{"compound": "Na3NbO4", "space_group": "C2/m", "method": "r2SCAN", "Na root mean square displacement (1D RMSD) at 0 K [Å]": 0.064, "Nb root mean square displacement (1D RMSD) at 0 K [Å]": 0.034, "O root mean square displacement (1D RMSD) at 0 K [Å]": 0.056}
{"compound": "CoCr2Se3S", "space_group": "Cm", "system": "at 600 K", "method": "r2SCAN", "a-axis κph within one 100 nm crystallite [W/mK]": 1.1, "single-grain lattice thermal conductivity κl (b axis, 100 nm grain) [W/mK]": 1.9, "c-axis κph within one 100 nm crystallite [W/mK]": 1.5}
{"compound": "SnP2O7", "space_group": "P-1", "system": "electron carriers", "method": "HSE06 with spin–orbit coupling", "peak thermoelectric power factor per relaxation time at 300 K [×10¹⁰ W/(m K² s)]": 3.3, "peak thermoelectric power factor per relaxation time at 600 K [×10¹⁰ W/(m K² s)]": 8.8, "peak thermoelectric power factor per relaxation time at 900 K [×10¹⁰ W/(m K² s)]": 15}
{"compound": "VOCl", "space_group": "Pmmn", "method": "r²SCAN+U+rVV10", "minimum vanadium–oxygen bond distance d_min [Å]": 1.96, "minimum vanadium–chlorine bond distance d_min [Å]": 2.37}
{"compound": "Sr2VS4", "space_group": "P21/m", "method": "HSE06", "electronic dielectric constant": 5.30, "RI": 2.30, "optical anisotropy Δn": 0.162, "sub-bandgap reflectance": 0.156, "electronic polarizability αe [Å³ per formula unit]": 24.3}
{"compound": "Sr2Pd3P3", "space_group": "Immm", "method": "HSE06 with spin–orbit coupling", "intrinsic electron or hole concentration at 300 K [per cm³]": 3.7e+21, "intrinsic electron or hole concentration at 600 K [per cm³]": 3.7e+21, "intrinsic electron or hole concentration at 900 K [per cm³]": 3.8e+21}
{"compound": "scheelite-type LiBiF4", "method": "r2SCAN", "dE_g/dT due to thermal expansion at 300 K [meV/K]": -0.07, "implicit (lattice dilation) part of the zero-point bandgap correction [meV]": -15, "lattice-expansion term of the band-gap renormalisation at 300 K [meV]": -26}
{"compound": "ordered In0.5Ga1.5O3", "space_group": "Cm", "system": "mobile holes (h⁺)", "method": "HSE06 with spin–orbit coupling", "thermopower at 600 K for a doping level of 1e+18 cm⁻³ [uV/K]": 759, "thermopower at 600 K for a doping level of 1e+19 cm⁻³ [uV/K]": 561, "thermopower at 600 K for a doping level of 1e+20 cm⁻³ [uV/K]": 362, "thermopower at 600 K for a doping level of 1e+21 cm⁻³ [uV/K]": 167}